DFT results

Task: estimate the r²SCAN result for Ge<sub>16</sub>LiNb<sub>8</sub>Ti<sub>16</sub> in P4/m (spin-paired calculation).
Answer: mean atomic volume 16 Å³/atom